Calculated properties

Task: estimate the HSE06 result for the Nb5IrRh4 (110) surface [No. 123] (6.0 Å thick).
Answer: work function 4.37 eV

Task: estimate the HSE06 result for the BaGaAl (100) surface [No. 129] (11.1 Å thick) (remark: doubtful).
Answer: work function 2.67 eV

Task: estimate the HSE06 result for the NbW2Mo4 (110) surface [No. 107] (11.1 Å thick).
Answer: work function 4.57 eV

Q: What does r2SCAN give for the L12 NbRu3 (311) surface (3.5 Å thick)?
A: The work function is 4.15 eV.

Q: What does LDA give for the CaInAs (100) surface [No. 129] (12.5 Å thick) (remark: doubtful)?
A: The work function is 4.03 eV.

Task: estimate the r2SCAN result for the Ti4BiN2S (11-20) surface [No. 187] (4.8 Å thick).
Answer: work function 3.79 eV

Task: estimate the HSE06 result for a (100) slab of Ag4Al3 (~11 Å slab cut parallel to {211} of the cubic parent structure, with Hg occupying the outermost Ag sites).
Answer: work function 4.39 eV

Q: What does HSE06 give for the AuInSb (110) surface [No. 216] (7.1 Å thick)?
A: The work function is 4.52 eV.

Q: What does HSE06 give for the Ru4Ir4Co (100) surface [No. 139] (8.0 Å thick) (remark: doubtful)?
A: The work function is 4.33 eV.

Task: estimate the MVS result for a (001) slab of Mg2Sc2Zr (with a thickness of about 11 Å, orientation given in the ordered crystal's own axes).
Answer: work function 2.99 eV

Task: estimate the WC result for the (110) surface of TaPt [P4/nmm] (14.2 Å film).
Answer: work function 4.83 eV

Q: What does HSE06 give for a (001) film of MgCu4P2 (about 9 Å thick (on the ordered crystal's own axes), with Ca for the outermost Mg)?
A: The work function is 4.34 eV.